{"compound": "the gas-phase reaction CH3CH2SH + SiH(NH2)3 → H2 + Si(NH2)3(SCH2CH3)", "system": "second reactant: a molecular model of a hydride on nitride; surface modeled: silicon nitride", "method": "transition-state theory with Eckart tunneling on r2SCAN-D4//ωB97X-D3(BJ)", "remark": "not checked against measurements", "log10 of the high-pressure-limit rate constant (cm³ molecule⁻¹ s⁻¹) at 100 °C": -33.6, "log10 of the high-pressure-limit rate constant (cm³ molecule⁻¹ s⁻¹) at 200 °C": -29.9, "log10 of the high-pressure-limit rate constant (cm³ molecule⁻¹ s⁻¹) at 300 °C": -27.4, "log10 of the high-pressure-limit rate constant (cm³ molecule⁻¹ s⁻¹) at 400 °C": -25.6}
{"compound": "gas-phase reaction MoOCl4 + cyclo[CH2SiH2CH2SiH2] → MoO(CH2SiH2CH2SiH2Cl)Cl3", "system": "second reactant: a molecular model of a carbosilane ring of two Si; surface modeled: a low-k organosilicate", "method": "transition-state theory with Eckart tunneling on r2SCAN-D4//ωB97X-D3(BJ) (ωB97X-V for some structures)", "remark": "not checked against measurements", "log10 of the high-pressure-limit rate constant (cm³ molecule⁻¹ s⁻¹) at 100 °C": -31.0, "log10 of the high-pressure-limit rate constant (cm³ molecule⁻¹ s⁻¹) at 200 °C": -27.6, "log10 of the high-pressure-limit rate constant (cm³ molecule⁻¹ s⁻¹) at 300 °C": -25.4, "log10 of the high-pressure-limit rate constant (cm³ molecule⁻¹ s⁻¹) at 400 °C": -23.8}
{"compound": "gas-phase reaction Ru(dmpd)2 + Si(NH2)4 → Ru(NHSi(NH2)3)(dmpd) + Hdmpd", "system": "second reactant: a molecular model of an amino group; surface modeled: silicon nitride; Hdmpd: 2,4-dimethyl-1,3-pentadiene, dmpd: 2,4-dimethylpentadienyl", "method": "transition-state theory with Eckart tunneling on PBE0-D3(BJ)//ωB97X-D3(BJ)", "remark": "not checked against measurements", "log10 of the high-pressure-limit rate constant (cm³ molecule⁻¹ s⁻¹) at 100 °C": -25.4, "log10 of the high-pressure-limit rate constant (cm³ molecule⁻¹ s⁻¹) at 200 °C": -23.3, "log10 of the high-pressure-limit rate constant (cm³ molecule⁻¹ s⁻¹) at 300 °C": -22.0, "log10 of the high-pressure-limit rate constant (cm³ molecule⁻¹ s⁻¹) at 400 °C": -21.1}
{"compound": "the gas-phase protolysis Ru(C2H5)Cp(CO)2 + N2H4 → Ru(NH2NH)Cp(CO)2 + C2H6", "method": "transition-state theory with Eckart tunneling on r2SCAN-D4//ωB97X-D3(BJ)", "remark": "the same calculation in ωB97M-V missed its lab check on rates", "log10 of the high-pressure-limit rate constant (cm³ molecule⁻¹ s⁻¹) at 100 °C": -41.0, "log10 of the high-pressure-limit rate constant (cm³ molecule⁻¹ s⁻¹) at 200 °C": -35.7, "log10 of the high-pressure-limit rate constant (cm³ molecule⁻¹ s⁻¹) at 300 °C": -32.1, "log10 of the high-pressure-limit rate constant (cm³ molecule⁻¹ s⁻¹) at 400 °C": -29.4}
{"compound": "the gas-phase protolysis ZrF4 + CH3OH → Zr(CH3O)F3 + HF", "method": "transition-state theory with Eckart tunneling on CCSD(T)//ωB97X-D3(BJ)", "remark": "the same calculation in ωB97M-V missed its lab check on rates; overstated, as the saddle lies below the reactants; its basis overbinds saddles with such heavy atoms, so the barrier is probably too low", "log10 of the high-pressure-limit rate constant (cm³ molecule⁻¹ s⁻¹) at 100 °C": -12.9, "log10 of the high-pressure-limit rate constant (cm³ molecule⁻¹ s⁻¹) at 200 °C": -13.0, "log10 of the high-pressure-limit rate constant (cm³ molecule⁻¹ s⁻¹) at 300 °C": -13.1, "log10 of the high-pressure-limit rate constant (cm³ molecule⁻¹ s⁻¹) at 400 °C": -13.2}
{"compound": "gas-phase abstraction reaction of H atoms with Ga(C2H5)3 to give Ga(C2H4)(C2H5)2 and H2", "method": "transition-state theory with Eckart tunneling on PBE0-D3(BJ)//ωB97X-D3(BJ)", "log10 of the high-pressure-limit rate constant (cm³ molecule⁻¹ s⁻¹) at 100 °C": -11.9, "log10 of the high-pressure-limit rate constant (cm³ molecule⁻¹ s⁻¹) at 200 °C": -11.7, "log10 of the high-pressure-limit rate constant (cm³ molecule⁻¹ s⁻¹) at 300 °C": -11.5, "log10 of the high-pressure-limit rate constant (cm³ molecule⁻¹ s⁻¹) at 400 °C": -11.3}
{"compound": "abstraction reaction PtF6 + CH3 → PtF5 + CH3F in the gas phase", "method": "transition-state theory with Eckart tunneling on ωB97M-V//ωB97X-D3(BJ)", "remark": "not checked against measurements; spin-contaminated; part of the path wasn't followed, so the barrier may be higher; overstated, as the saddle lies below the reactants; the pair may be trapped as a complex; strong spin-orbit coupling is left out", "log10 of the high-pressure-limit rate constant (cm³ molecule⁻¹ s⁻¹) at 100 °C": -9.9, "log10 of the high-pressure-limit rate constant (cm³ molecule⁻¹ s⁻¹) at 200 °C": -9.8, "log10 of the high-pressure-limit rate constant (cm³ molecule⁻¹ s⁻¹) at 300 °C": -9.8, "log10 of the high-pressure-limit rate constant (cm³ molecule⁻¹ s⁻¹) at 400 °C": -9.8}
{"compound": "gas-phase addition of N2H4 to MoOCl4 to form Mo(NH2NH)(OH)Cl4", "method": "transition-state theory with Eckart tunneling on CCSD(T)//ωB97X-D3(BJ)", "remark": "not checked against measurements; may be far slower at low pressure; its basis overbinds saddles with such heavy atoms, so the barrier is probably too low", "log10 of the high-pressure-limit rate constant (cm³ molecule⁻¹ s⁻¹) at 100 °C": -20.2, "log10 of the high-pressure-limit rate constant (cm³ molecule⁻¹ s⁻¹) at 200 °C": -19.3, "log10 of the high-pressure-limit rate constant (cm³ molecule⁻¹ s⁻¹) at 300 °C": -18.6, "log10 of the high-pressure-limit rate constant (cm³ molecule⁻¹ s⁻¹) at 400 °C": -18.0}
{"compound": "SiH2Cl2 + HN(CH3)2 → SiH2ClN(CH3)2 + HCl (gas-phase protonolysis)", "method": "transition-state theory with Eckart tunneling on r2SCAN-D4//ωB97X-D3(BJ)", "remark": "the same calculation in ωB97M-V missed its lab check on rates", "log10 of the high-pressure-limit rate constant (cm³ molecule⁻¹ s⁻¹) at 100 °C": -14.1, "log10 of the high-pressure-limit rate constant (cm³ molecule⁻¹ s⁻¹) at 200 °C": -14.1, "log10 of the high-pressure-limit rate constant (cm³ molecule⁻¹ s⁻¹) at 300 °C": -14.1, "log10 of the high-pressure-limit rate constant (cm³ molecule⁻¹ s⁻¹) at 400 °C": -14.1}
{"compound": "abstraction reaction SiH2I2 + CH3 → SiHI2 + CH4 in the gas phase", "method": "transition-state theory with Eckart tunneling on PW6B95-D3(BJ)//ωB97X-D3(BJ)", "log10 of the high-pressure-limit rate constant (cm³ molecule⁻¹ s⁻¹) at 100 °C": -13.2, "log10 of the high-pressure-limit rate constant (cm³ molecule⁻¹ s⁻¹) at 200 °C": -13.0, "log10 of the high-pressure-limit rate constant (cm³ molecule⁻¹ s⁻¹) at 300 °C": -12.9, "log10 of the high-pressure-limit rate constant (cm³ molecule⁻¹ s⁻¹) at 400 °C": -12.7}
{"compound": "gas-phase reaction MoO2Br2 + HOSiH2OSiH2OH → MoO(OSiH2OSiH2OH)(OH)Br2", "system": "path: proton relay through the neighboring OH; second reactant: a molecular model of a pair of neighbouring silanols; surface modeled: silica", "method": "transition-state theory with Eckart tunneling on PW6B95-D3(BJ)//ωB97X-D3(BJ)", "remark": "not checked against measurements; the direct proton transfer may be lower", "log10 of the high-pressure-limit rate constant (cm³ molecule⁻¹ s⁻¹) at 100 °C": -23.6, "log10 of the high-pressure-limit rate constant (cm³ molecule⁻¹ s⁻¹) at 200 °C": -22.3, "log10 of the high-pressure-limit rate constant (cm³ molecule⁻¹ s⁻¹) at 300 °C": -21.4, "log10 of the high-pressure-limit rate constant (cm³ molecule⁻¹ s⁻¹) at 400 °C": -20.8}
{"compound": "gas-phase silylation reaction Rh(CH2CHCH2)3 + SiH4 → Rh(CH2CHCH2)2(SiH3) + CH3CHCH2", "method": "transition-state theory with Eckart tunneling on PBE0-D3(BJ)//ωB97X-D3(BJ)", "remark": "not checked against measurements; part of the path wasn't followed, so the barrier may be higher", "log10 of the high-pressure-limit rate constant (cm³ molecule⁻¹ s⁻¹) at 100 °C": -20.4, "log10 of the high-pressure-limit rate constant (cm³ molecule⁻¹ s⁻¹) at 200 °C": -19.0, "log10 of the high-pressure-limit rate constant (cm³ molecule⁻¹ s⁻¹) at 300 °C": -18.0, "log10 of the high-pressure-limit rate constant (cm³ molecule⁻¹ s⁻¹) at 400 °C": -17.2}
{"compound": "formation of Ru(NH2)2(CO)3 from Ru(CO)3 and N2H4 by gas-phase oxidative addition", "method": "transition-state theory with Eckart tunneling on PW6B95-D3(BJ)//ωB97X-D3(BJ)", "remark": "the same calculation in ωB97M-V missed its lab check on rates; spin-contaminated; a lower saddle may exist; may be far slower at low pressure", "log10 of the high-pressure-limit rate constant (cm³ molecule⁻¹ s⁻¹) at 100 °C": -14.6, "log10 of the high-pressure-limit rate constant (cm³ molecule⁻¹ s⁻¹) at 200 °C": -14.7, "log10 of the high-pressure-limit rate constant (cm³ molecule⁻¹ s⁻¹) at 300 °C": -14.6, "log10 of the high-pressure-limit rate constant (cm³ molecule⁻¹ s⁻¹) at 400 °C": -14.6}
{"compound": "the gas-phase abstraction AlF3 + SiH3 → AlF2 + SiH3F", "method": "transition-state theory with Eckart tunneling on PW6B95-D3(BJ)//ωB97X-D3(BJ)", "log10 of the high-pressure-limit rate constant (cm³ molecule⁻¹ s⁻¹) at 100 °C": -13.3, "log10 of the high-pressure-limit rate constant (cm³ molecule⁻¹ s⁻¹) at 200 °C": -13.2, "log10 of the high-pressure-limit rate constant (cm³ molecule⁻¹ s⁻¹) at 300 °C": -13.1, "log10 of the high-pressure-limit rate constant (cm³ molecule⁻¹ s⁻¹) at 400 °C": -13.0}
{"compound": "the gas-phase ligand exchange SiHCl3 + AlI3 → SiCl3I + AlHI2", "method": "transition-state theory with Eckart tunneling on CCSD(T)//ωB97X-D3(BJ)", "remark": "not checked against measurements; its basis overbinds saddles with such heavy atoms, so the barrier is probably too low", "log10 of the high-pressure-limit rate constant (cm³ molecule⁻¹ s⁻¹) at 100 °C": -28.9, "log10 of the high-pressure-limit rate constant (cm³ molecule⁻¹ s⁻¹) at 200 °C": -26.1, "log10 of the high-pressure-limit rate constant (cm³ molecule⁻¹ s⁻¹) at 300 °C": -24.2, "log10 of the high-pressure-limit rate constant (cm³ molecule⁻¹ s⁻¹) at 400 °C": -22.9}
{"compound": "gas-phase abstraction Ir(acac)(cod) + H → Ir(CH3C(O)CHC(CH2)O)(cod) + H2", "system": "acac: acetylacetonate, cod: 1,5-cyclooctadiene", "method": "transition-state theory with Eckart tunneling on PBE0-D3(BJ)//ωB97X-D3(BJ)", "remark": "not checked against measurements", "log10 of the high-pressure-limit rate constant (cm³ molecule⁻¹ s⁻¹) at 100 °C": -12.8, "log10 of the high-pressure-limit rate constant (cm³ molecule⁻¹ s⁻¹) at 200 °C": -12.4, "log10 of the high-pressure-limit rate constant (cm³ molecule⁻¹ s⁻¹) at 300 °C": -12.1, "log10 of the high-pressure-limit rate constant (cm³ molecule⁻¹ s⁻¹) at 400 °C": -11.8}
{"compound": "gas-phase addition of Si2H6 to MoO2I2 to form MoO(SiH3O)(SiH3)I2", "method": "transition-state theory with Eckart tunneling on CCSD(T)//ωB97X-D3(BJ)", "remark": "not checked against measurements; may be far slower at low pressure; its basis overbinds saddles with such heavy atoms, so the barrier is probably too low", "log10 of the high-pressure-limit rate constant (cm³ molecule⁻¹ s⁻¹) at 100 °C": -33.8, "log10 of the high-pressure-limit rate constant (cm³ molecule⁻¹ s⁻¹) at 200 °C": -29.8, "log10 of the high-pressure-limit rate constant (cm³ molecule⁻¹ s⁻¹) at 300 °C": -27.2, "log10 of the high-pressure-limit rate constant (cm³ molecule⁻¹ s⁻¹) at 400 °C": -25.3}
{"compound": "gas-phase reaction NH3 + cyclo[CH2SiH2CH2SiH2] → CH3SiH2CH2SiH2NH2", "system": "second reactant: a molecular model of a carbosilane ring of two Si; surface modeled: a low-k organosilicate", "method": "transition-state theory with Eckart tunneling on PW6B95-D3(BJ)//ωB97X-D3(BJ)", "remark": "not checked against measurements", "log10 of the high-pressure-limit rate constant (cm³ molecule⁻¹ s⁻¹) at 100 °C": -32.1, "log10 of the high-pressure-limit rate constant (cm³ molecule⁻¹ s⁻¹) at 200 °C": -28.1, "log10 of the high-pressure-limit rate constant (cm³ molecule⁻¹ s⁻¹) at 300 °C": -25.4, "log10 of the high-pressure-limit rate constant (cm³ molecule⁻¹ s⁻¹) at 400 °C": -23.5}
{"compound": "the gas-phase reaction SiCl(CH3)3 + Si(OCH3)(OSiH3)3 → Si(CH3)3(OSi(OSiH3)3) + CH3Cl", "system": "second reactant: a molecular model of a methoxy group; surface modeled: silica", "method": "transition-state theory with Eckart tunneling on r2SCAN-D4//ωB97X-D3(BJ)", "remark": "not checked against measurements; one step's saddle wasn't found in DFT", "log10 of the high-pressure-limit rate constant (cm³ molecule⁻¹ s⁻¹) at 100 °C": -47.0, "log10 of the high-pressure-limit rate constant (cm³ molecule⁻¹ s⁻¹) at 200 °C": -40.5, "log10 of the high-pressure-limit rate constant (cm³ molecule⁻¹ s⁻¹) at 300 °C": -36.3, "log10 of the high-pressure-limit rate constant (cm³ molecule⁻¹ s⁻¹) at 400 °C": -33.2}
{"compound": "abstraction reaction SiH2Cl2 + CF3 → SiHCl2 + CHF3 in the gas phase", "method": "transition-state theory with Eckart tunneling on ωB97M-V//ωB97X-D3(BJ)", "log10 of the high-pressure-limit rate constant (cm³ molecule⁻¹ s⁻¹) at 100 °C": -15.7, "log10 of the high-pressure-limit rate constant (cm³ molecule⁻¹ s⁻¹) at 200 °C": -15.2, "log10 of the high-pressure-limit rate constant (cm³ molecule⁻¹ s⁻¹) at 300 °C": -14.8, "log10 of the high-pressure-limit rate constant (cm³ molecule⁻¹ s⁻¹) at 400 °C": -14.5}
{"compound": "gas-phase silylation reaction YCl3 + Si2H6 → Y(SiH3)Cl2 + SiH3Cl", "method": "transition-state theory with Eckart tunneling on ωB97M-V//ωB97X-D3(BJ)", "remark": "not checked against measurements", "log10 of the high-pressure-limit rate constant (cm³ molecule⁻¹ s⁻¹) at 100 °C": -28.4, "log10 of the high-pressure-limit rate constant (cm³ molecule⁻¹ s⁻¹) at 200 °C": -25.3, "log10 of the high-pressure-limit rate constant (cm³ molecule⁻¹ s⁻¹) at 300 °C": -23.3, "log10 of the high-pressure-limit rate constant (cm³ molecule⁻¹ s⁻¹) at 400 °C": -21.9}
{"compound": "insertion reaction SiHCl3 + SiCl2 → SiHCl2SiCl3 in the gas phase", "method": "transition-state theory with Eckart tunneling on PBE0-D3(BJ)//ωB97X-D3(BJ)", "remark": "the same calculation in ωB97M-V missed its lab check on rates; may be far slower at low pressure", "log10 of the high-pressure-limit rate constant (cm³ molecule⁻¹ s⁻¹) at 100 °C": -19.2, "log10 of the high-pressure-limit rate constant (cm³ molecule⁻¹ s⁻¹) at 200 °C": -18.3, "log10 of the high-pressure-limit rate constant (cm³ molecule⁻¹ s⁻¹) at 300 °C": -17.7, "log10 of the high-pressure-limit rate constant (cm³ molecule⁻¹ s⁻¹) at 400 °C": -17.3}
{"compound": "GeCl4 + HCOOH → GeCl3OCHO + HCl (gas-phase protonolysis)", "method": "transition-state theory with Eckart tunneling on ωB97M-V//ωB97X-D3(BJ)", "remark": "this method missed its lab check on rates", "log10 of the high-pressure-limit rate constant (cm³ molecule⁻¹ s⁻¹) at 100 °C": -24.9, "log10 of the high-pressure-limit rate constant (cm³ molecule⁻¹ s⁻¹) at 200 °C": -22.6, "log10 of the high-pressure-limit rate constant (cm³ molecule⁻¹ s⁻¹) at 300 °C": -21.1, "log10 of the high-pressure-limit rate constant (cm³ molecule⁻¹ s⁻¹) at 400 °C": -20.1}
{"compound": "gas-phase addition of H2O to VOCl3 to form V(OH)2Cl3", "method": "transition-state theory with Eckart tunneling on ωB97M-V//ωB97X-D3(BJ)", "remark": "not checked against measurements; may be far slower at low pressure", "log10 of the high-pressure-limit rate constant (cm³ molecule⁻¹ s⁻¹) at 100 °C": -33.2, "log10 of the high-pressure-limit rate constant (cm³ molecule⁻¹ s⁻¹) at 200 °C": -29.2, "log10 of the high-pressure-limit rate constant (cm³ molecule⁻¹ s⁻¹) at 300 °C": -26.4, "log10 of the high-pressure-limit rate constant (cm³ molecule⁻¹ s⁻¹) at 400 °C": -24.5}